| formula | symmetry | method | upper bound to the double-well depth of the polar distortion [meV per atom] | excess energy of the non-polar reference phase over the polar crystal [meV per atom] |
|---|---|---|---|---|
| ordered GeTe0.25Se0.75 | Pmn21, No. 31 | r²SCAN+rVV10 | 14.5 | 14.5 |